* Ga2AlP2Sb (Imm2): revPBE mean electron effective mass 0.17 m_e
* CdZnS2 (P3m1), under uniaxial strain of +3% in the [11-20] direction, other dimensions fixed: PW91 mean electron effective mass 0.14 m_e
* Ga2Al3P4As (R3m): PBEsol mean electron effective mass 0.33 m_e
* Cd3ZnTe2Se2 (Pm), -2.25% biaxial strain parallel to (001), zero out-of-plane strain: PBEsol mean electron effective mass 0.07 m_e
* Cd3Zn5S5Se3 (Cm), under uniaxial strain of +1.6% in the [010] direction, other dimensions fixed: PBE mean electron effective mass 0.12 m_e
* Ga5AlAs6 (P3m1), +1.2% (0001) biaxial strain: PW91 mean electron effective mass 0.03 m_e
* Mg4HfTiSe8 (P2221): PBEsol mean electron effective mass 0.94 m_e
* ZnS (P3m1): revTPSS mean electron effective mass 0.18 m_e; vs measured: ZnS (phase not stated): electron mass 0.27 m_e (300 K, zincblende and wurtzite not distinguished)
* zinc blende GaN (F-43m): PBE mean electron effective mass 0.13 m_e; vs measured: electron mass 0.15 m_e (zincblende)
* Na6Cl5Br (Cmmm), -0.5% (010) biaxial strain: PBE mean electron effective mass 0.39 m_e
* HfGeO4 (P-421m): WC mean electron effective mass 0.42 m_e
* Pb7S4Se3 (R-3m): PBE (remark: doubtful) mean electron effective mass 0.14 m_e
* Ga4AlAs5 (I-4), -1.6% biaxial strain in the (001) plane: PBEsol mean electron effective mass 0.05 m_e
* PbTiO4 (Cmmm), +2.4% biaxial strain parallel to (001), zero out-of-plane strain: LDA mean electron effective mass 0.26 m_e
* Zn4HfSnO8 (P2/m), on the lattice of Cd4HfSnO8: r2SCAN mean electron effective mass 0.24 m_e
* Ga4TeSe2S (R3m), -1.2% biaxial strain in the (0001) plane: PBE+D3(BJ) (remark: doubtful) mean electron effective mass 0.12 m_e
* SnZnSi2O6 (C2/c), +1.5% (100) biaxial strain: PBEsol mean electron effective mass 1.03 m_e
* InTaCl8 (P2): LDA (remark: doubtful) mean electron effective mass 1.98 m_e
* AgAsNF (R3m): PBE+D3(BJ) mean electron effective mass 0.33 m_e
* SnSi3O8 (Immm), -2% (001) biaxial strain: PBE mean electron effective mass 0.36 m_e
* Sr2MgB2O6 (C2/m), +1.5% biaxial strain parallel to (010), zero out-of-plane strain: PBE mean electron effective mass 0.46 m_e
* ZnPtF6 (R-3), -1% uniaxial strain along [11-20]: WC (remark: doubtful) mean electron effective mass 3.42 m_e
* NaY2FeO6 (R-3): PBEsol+U (remark: doubtful) mean electron effective mass 2.98 m_e
* LaSbAl2O6 (R32): PBE mean electron effective mass 0.31 m_e
* K2FCl (P4/mmm): LDA mean electron effective mass 0.48 m_e
* ScInGaN3 (Imm2): LDA mean electron effective mass 0.21 m_e
* pyrochlore Pb2Ta2O7: r2SCAN mean electron effective mass 0.96 m_e
* Cd5S4Se (Cm), +3% (010) biaxial strain: PBEsol mean electron effective mass 0.09 m_e
* rhombohedral BaTiO3 (R3m), -1.5% axial strain in the [0001] direction: revPBE mean electron effective mass 0.90 m_e; vs measured: unstrained BaTiO3 (phase not stated): electron mass 10 m_e (smallest effective mass, slightly oxygen-deficient)
* SnGe3Si2N8 (Pm), +1.5% biaxial strain parallel to (001), zero out-of-plane strain: LDA mean electron effective mass 0.31 m_e
* SrPbTi2O6 (P4/mmm): PBEsol mean electron effective mass 0.63 m_e
* WMoS4 (C2/m), pressure: 6 GPa: r2SCAN+rVV10 (remark: doubtful) mean electron effective mass 0.47 m_e